DFT results

compound	symmetry	case	theory	remark	result
rhombohedral intermetallic Mg4Pd3	R-3	neutral H interstitial, supercell size: 28 atoms	DFT (PBEsol)	-	density of electronic states g(E) within roughly 0.4 eV on either side of the Fermi level 0.360 states/eV per atom
monoclinic intermetallic Pt2AlIn2	Cm	-	RPA@r2SCAN	-	mixing enthalpy with respect to P-3m1 Pt2In3 and P-3m1 Pt2Al3 69.22 meV atom⁻¹
YbHg	Pm-3m	(110) surface, 7.8 Å film	r2SCAN meta-GGA	-	work function φ 3.3 eV
rhombohedral hafnium zinc nitride (Hf2ZnN)	R-3m	(11-20) facet, film 8.0 angstroms in thickness	DFT (PBEsol)	-	density of electronic states g(E) within roughly 0.2 eV on either side of the Fermi level 0.588 states/eV per atom
cubic RhAsS	P2_13	(110) facet, film 8.1 angstroms in thickness	SG4	doubtful: it includes the strain energy of another functional's geometry	surface energy γ 1.7 J/m²
tetragonal intermetallic Pt2AuGa2	P4/mbm	(100) facet, film 14.8 angstroms in thickness	DFT-LDA	-	density of electronic states g(E) within roughly 0.2 eV on either side of the Fermi level 0.262 states/eV per atom
monoclinic tantalum tin sulfide (TaSnS4)	C2/m	2D slab, 5L	rVV10	doubtful	work function φ 5.8 eV
tetragonal cerium titanium germanide (CeTiGe)	P4/nmm	(100) facet, film 8.0 angstroms in thickness	PBEsol+SOC	-	surface energy γ 1.5 J/m²
tetragonal francium thallium chloride (FrTl2Cl3)	I4/mmm	(100) facet, film 7.0 angstroms in thickness	r2SCAN+SOC	-	ionization potential (IP) 5.6 eV
chalcopyrite AgGaS2	I-42d	Pd substituting for Ag, 12.5% Pd	PBEsol+DMFT	-	max. long-lived d moment (PM state) 0.694 Bohr magnetons; largest instantaneous d-shell magnetic moment 0.908 Bohr magnetons
trigonal intermetallic ThNiAl	P31m	substitutional Ge on the Al site, 1/9 substitution	r2SCAN meta-GGA	-	unit-cell edge length a 7.028 Å; unit-cell edge length c 4.063 Å; doped-site bond distance d_avg, averaged over the 6 nearest neighbours 2.739 Å; ΔV/V (per-atom volumes) -0.190 %
orthorhombic intermetallic NbCo5	Cmmm	(100) facet, film 5.3 angstroms in thickness	HSE06 hybrid DFT	-	density of electronic states g(E) within roughly 0.2 eV on either side of the Fermi level 0.312 states/eV per atom; spin polarization near the Fermi level 14.08 %; maximum site-projected spin moment 2.248 Bohr magnetons
tetragonal CuIn2AsTe2	I-4m2	(100) facet, film 8.7 angstroms in thickness	GAM	-	ionization potential (IP) 4.2 eV
trigonal intermetallic PdAuNiSn2	P3m1	(11-20) facet, film 8.7 angstroms in thickness	HSE06 hybrid DFT	doubtful: it includes the strain energy of another functional's geometry	surface energy γ 0.9 J/m²
rhombohedral intermetallic PtAg2Cu4	R3m	(11-20) facet, film 5.4 angstroms in thickness	rev-vdW-DF2	-	work function φ 4.8 eV
tantalum chromium aluminum carbide (TaCrAlC)	-	(10-10) slab, thickness t ≈ 8 Å (ordered-cell indices), Si substitution at the outermost Al sites	HSE06 hybrid DFT	doubtful	work function φ 4.4 eV
orthorhombic intermetallic Ba6Au2Al	Fmmm	-	DFT (PBEsol)	-	volume per atom 40 Å3/atom
CaY2Al9	R-3m	-	DFT-LDA	-	density of electronic states g(E) within roughly 0.4 eV on either side of the Fermi level 0.464 states/eV per atom
trigonal Ga12Al6ON14As3	P31m	-	AM05	-	density of electronic states g(E) within roughly 0.4 eV on either side of the Fermi level 0.155 states/eV per atom
tetragonal Ti2MnRh2AuGa2	P-4m2	-	r2SCAN+rVV10	-	volume per atom 14 Å3/atom
polar orthorhombic ZrO2	-	substitutional Cd on the Zr site, 25% Cd-doped	DFT (PBEsol)	-	M_tot per cell 2 Bohr magnetons; maximum site-projected spin moment 0.465 Bohr magnetons
orthorhombic magnesium mercury zinc telluride (Mg2HgZn2Te5)	Imm2	neutral Zn-on-Mg antisite defect, 30-atom supercell, referenced to the pure elements	r2SCAN+SOC	doubtful: it includes the strain energy of another functional's geometry	ΔE_f 1.0 eV
trigonal TlCdAsBr6	P312	(11-20) facet, film 10.4 angstroms in thickness	HSE06 hybrid DFT	-	ionization potential (IP) 7.1 eV
BaSr2Cu	R3m	-	HSEsol	-	density of electronic states g(E) within roughly 0.4 eV on either side of the Fermi level 0.869 states/eV per atom